Computed values

When Co2TiTe3 in P21/m is calculated with r2SCAN+rVV10, the highest spin moment in any atom-centred sphere is 1.79 μB.
When Br4CsFe in Pnma, #62 is calculated with r2SCAN+U+rVV10, the highest spin moment in any atom-centred sphere is 3.89 μB and the energy of the lowest competing magnetic order relative to the lowest altermagnetic order is -1.4 meV per magnetic atom.
We ran r2SCAN+U on SrCu3O4 in Pm-3n and found that its highest spin moment in any atom-centred sphere is 0.58 μB and its energy of the lowest competing magnetic order relative to the lowest altermagnetic order is -18 meV per magnetic atom.
When AgMnOSe in P4/nmm, #129 is calculated with DFT (r2SCAN), the highest spin moment in any atom-centred sphere is 3.69 μB.
We ran DFT (r2SCAN) on Al4Fe5Ta in P4/mmm, #123 and found that its highest spin moment in any atom-centred sphere is 2.17 μB.
When FeMo2 in I4/mcm, #140 is calculated with DFT (r2SCAN), the highest spin moment in any atom-centred sphere is 1.48 μB.
We ran DFT (r2SCAN) on Ba2IrKO4 in I4/mmm, #139 and found that its highest spin moment in any atom-centred sphere is 0.85 μB.
We ran DFT (r2SCAN) on Ag4Ti in I4/m, #87 and found that its highest spin moment in any atom-centred sphere is 1.01 μB.